crystal & case & theory & remark & infrared intensity (per cell, field normal to the surface) [km/mol] \\
\hline
α-cristobalite SiO2(101) with 4.9 single silanols per nm² & band of the Si-O stretch of OH bonded to Si (mixed with the motion of the slab's own bonds; bend of OH bonded to Si; the lower in wavenumber of 2 such; one mode per cell) at the reacting site after the step O-HfI3* + H → O-HfI2* + HI (earlier: HfI4 binds at O-H and loses I as HI), 1.6 nm² cell & rev-vdW-DF2 & not checked against measurements; the product may have lower forms; less sure, as it couples to atoms that were held & 24 \\
β-Si3N4(0001) with 6.0 NH2/nm² and 6.0 NH/nm² & band of the bend of NH bonded to two Si (the lower in wavenumber of 2 such; one mode per cell) at the reacting site before the step N-HfCl(NH2)2* + NH3 → N-Hf(NH2)3* + HCl (earlier: HfCl4 binds at N-H and loses Cl as HCl, then NH3 replaces the grafted group's Cl with NH2, releasing HCl (twice)), A_cell = 1.5 nm² & PBEsol & not checked against measurements; less sure, as it couples to atoms that were held & 3.6 \\
Si(001)-(2×1) slab with the remaining surface sites passivated by hydrogen & band of the bend of GeH bonded to Ge and two Si (2 modes per cell) at the reacting site after the step SnH4(g) → SnH3* + H* (at the two atoms of one dimer (bare Ge and bare Ge)), A_cell = 2.4 nm² & r²SCAN+rVV10 & not checked against measurements; the product may have lower forms & 0.7 \\